Computed values

[r2SCAN] ordered FrTlI₀.₅Br₁.₅ in Pm: mean electron mass = 0.44 m_e
[rVV10] ordered InI₀.₅Cl₀.₅Br₂ in P1: mean electron mass = 0.32 m_e
[r2SCAN] SrLaNS in R3m: mean electron mass = 0.57 m_e
[SCAN+rVV10] SrLaNO in R3m: mean electron mass = 0.61 m_e